compound; space group; theory; remark; mixing energy relative to Mg2Au3Ag4 and Mg2Au3Hg4 in the C2/m structure [meV per atom]
Mg2Au3Ag2Hg2; Cm; PBEsol; doubtful: the cell and its end members may not have kept one structure; -19.38